Crystal & Symmetry & Method & Remark & Result \\
\hline
orthorhombic perovskite O$_3$PbZr & Pbam & r2SCAN with HSE06 band edges & - & p-type pinning level above the valence band edge 0.75 eV \\
larnite (Ca$_2$O$_4$Si) & - & r2SCAN with HSE06 band edges & only lower bounds & p-type pinning level above the valence band edge 1.07 eV; depth of the n-type pinning level below E$_C$ 1.36 eV \\
OSeTh & P4/nmm & r2SCAN with HSE06 band edges & - & p-type pinning level above the valence band edge -0.36 eV; depth of the n-type pinning level below E$_C$ -1.44 eV \\
Ba-Mg-Bi compound BaMg$_2$Bi$_2$ & P$\bar{3}$m1 & r2SCAN+rVV10 with HSE06 band edges & - & p-type pinning level above the valence band edge -0.15 eV; depth of the n-type pinning level below E$_C$ -0.37 eV \\
kesterite Cu$_2$S$_4$SnZn & - & r2SCAN with HSE06 band edges & - & p-type pinning level above the valence band edge 0.22 eV; depth of the n-type pinning level below E$_C$ 0.46 eV \\
CdCu$_2$Se$_4$Si & Pmn2$_1$ & r2SCAN with HSE06 band edges & - & p-type pinning level above the valence band edge 0.07 eV; depth of the n-type pinning level below E$_C$ 0.71 eV \\
hexagonal RbMgF3 & P63/mmc & r2SCAN with HSE06 band edges & only lower bounds & p-type pinning level above the valence band edge 0.14 eV; depth of the n-type pinning level below E$_C$ 0.71 eV \\
YAG (Al$_5$O$_{12}$Y$_3$) & Ia$\bar{3}$d & r2SCAN with HSE06 band edges & only lower bounds & p-type pinning level above the valence band edge 0.84 eV; depth of the n-type pinning level below E$_C$ -0.16 eV \\
BaIn$_2$O$_4$ (barium indium oxide) & P2$_1$/c & r2SCAN with HSE06 band edges & - & p-type pinning level above the valence band edge 0.95 eV; depth of the n-type pinning level below E$_C$ -0.81 eV \\
Bi$_3$InSn$_2$Se$_8$ (bismuth indium tin selenide) & C2/m & r2SCAN+rVV10 with HSE06 band edges & - & p-type pinning level above the valence band edge 0.47 eV; depth of the n-type pinning level below E$_C$ -0.06 eV \\
orthorhombic perovskite CaF$_3$K & - & r2SCAN with HSE06 band edges & only lower bounds & p-type pinning level above the valence band edge 0.94 eV; depth of the n-type pinning level below E$_C$ 0.54 eV \\
CsTbZnSe$_3$ (cesium terbium zinc selenide) & Cmcm & r2SCAN+rVV10 with HSE06 band edges & - & p-type pinning level above the valence band edge -0.31 eV; depth of the n-type pinning level below E$_C$ 0.58 eV \\
boron subarsenide (AsB$_6$) & - & r2SCAN with HSE06 band edges & - & p-type pinning level above the valence band edge -0.89 eV; depth of the n-type pinning level below E$_C$ 0.14 eV \\
Ba$_2$O$_6$SeSr & Fm$\bar{3}$m & r2SCAN with HSE06 band edges & only lower bounds & p-type pinning level above the valence band edge 1.17 eV; depth of the n-type pinning level below E$_C$ 1.95 eV \\
InSiTe & R$\bar{3}$m & r2SCAN+rVV10 with HSE06 band edges & - & p-type pinning level above the valence band edge -0.46 eV; depth of the n-type pinning level below E$_C$ 0.25 eV \\
Lu3Al5O12 & Ia-3d & r2SCAN with HSE06 band edges & - & p-type pinning level above the valence band edge 0.77 eV; depth of the n-type pinning level below E$_C$ 0.28 eV \\
CaY$_2$S$_4$ (calcium yttrium sulfide) & Pnma & r2SCAN with HSE06 band edges & - & p-type pinning level above the valence band edge 1.10 eV; depth of the n-type pinning level below E$_C$ -0.53 eV \\
Ag$_3$LaP$_2$S$_8$ & C2/c & r2SCAN with HSE06 band edges & - & p-type pinning level above the valence band edge 0.27 eV; depth of the n-type pinning level below E$_C$ 1.52 eV \\
rock-salt CaO & Fm-3m & r2SCAN with HSE06 band edges & only lower bounds & p-type pinning level above the valence band edge -0.10 eV; depth of the n-type pinning level below E$_C$ -0.37 eV \\
AgAuIn$_2$O$_4$ (silver gold indium oxide) & P$\bar{6}$m2 & r2SCAN with HSE06 band edges & only lower bounds & p-type pinning level above the valence band edge -2.84 eV; depth of the n-type pinning level below E$_C$ -0.43 eV \\
orthorhombic perovskite InO$_3$Pr & - & r2SCAN with HSE06 band edges & - & p-type pinning level above the valence band edge 0.68 eV; depth of the n-type pinning level below E$_C$ 0.17 eV \\
CdZn4Se5 & I-4m2 & r2SCAN with HSE06 band edges & - & p-type pinning level above the valence band edge -0.40 eV; depth of the n-type pinning level below E$_C$ -0.23 eV \\
ZnWO$_4$ (zinc tungsten oxide) & P2/c & r2SCAN with HSE06 band edges & - & p-type pinning level above the valence band edge 1.57 eV; depth of the n-type pinning level below E$_C$ 0.00 eV \\
bismuthinite (Bi$_2$S$_3$) & - & r2SCAN+rVV10 with HSE06 band edges & - & p-type pinning level above the valence band edge 0.58 eV; depth of the n-type pinning level below E$_C$ 0.11 eV \\